Computed values

| crystal | space group | method | result |
|---|---|---|---|
| tantalum tungsten telluride (Ta₂WTe₆) | C2/m, No. 12 | r2SCAN+rVV10 | ε2 at 3 eV excluding the intraband (Drude) term 10; ε2 at 5 eV excluding the intraband (Drude) term 12 |
| intermetallic Ni₅IrZn₄ | P4/mmm, No. 123 | r²SCAN | net spin moment 0.17 μB per atom |
| Ra₃Fe₂CmO₉ | P-3m1, No. 164 | r2SCAN+U | mh (∥ ab) 2.2 m_0; effective mass of holes in the c direction 11 m_0 |
| yttrium platinum copper germanide (Y₂Pt₄CuGe₃) | P-4m2, No. 115 | r²SCAN | (ρλ)_max (worst transport axis) 30.4 ×10⁻¹⁶ Ω m² |
| intermetallic Ni₂CuAl | P4/mmm, No. 123 | r²SCAN | C11 280 GPa; C12 120 GPa; C13 166 GPa; C33 236 GPa; C44 146 GPa; C66 112 GPa |
| intermetallic V₂Rh₃Pt₃ | P-6m2, No. 187 | r²SCAN | optical reflectivity R at 450 nm 71 %; optical reflectivity R at 550 nm 71 %; optical reflectivity R at 633 nm 68 %; optical reflectivity R at 650 nm 67 % |
| lithium hafnium iodide (Li₂HfI₆) | R-3, No. 148 | r2SCAN+rVV10 | average electron effective mass 2.10 m_0 |
| scandium tin niobium oxide (ScSnNbO₆) | P4₂nm, No. 102 | r²SCAN | Sc-site Vzz 2.49 ×10²¹ V/m²; electric field gradient asymmetry η at the scandium nucleus 0.26; magnitude of CQ(Sc) 13.2 MHz; highest pure quadrupole resonance frequency of scandium 2.82 MHz; Sn-site Vzz -4.42 ×10²¹ V/m²; electric field gradient asymmetry η at the tin nucleus 0.00 |
| Ba2CoCuN | P4/mmm | r²SCAN | unscreened plasma energy of the conduction electrons 3.24 eV; smallest eigenvalue of the unscreened plasma frequency tensor 2.83 eV; solar-weighted absorptance of an optically thick sample 55 %; daylight transmission at 10 nm thickness 34 %; hyperbolic window width 0.07 eV; mean imaginary dielectric constant ε₂ due to interband transitions at wavelengths of 800 to 2500 nm 14 |
| barium copper manganese selenide (BaCuMnSe₃) | Cmcm, No. 63 | r²SCAN | net spin moment 0.67 μB per atom |
| scandium nickel aluminum germanide (Sc₄Ni₂AlGe₄) | C2/m, No. 12 | r²SCAN | ε1 at 633 nm 5.9; Im(ε) at 633 nm 19 |
| lanthanum tungsten nitride (LaWN₃) | C2/c, No. 15 | r²SCAN | DOS effective mass md* of the conduction band 3.8 m_0; effective density of states in the conduction band at 300 K 1.8e+20 cm^-3; energy separation between the two lowest conduction bands 0.09 eV; hole mass 2.7 m_0; valence band DOS mass 6.4 m_0; effective DOS Nv (T = 300 K) 4.1e+20 cm^-3 |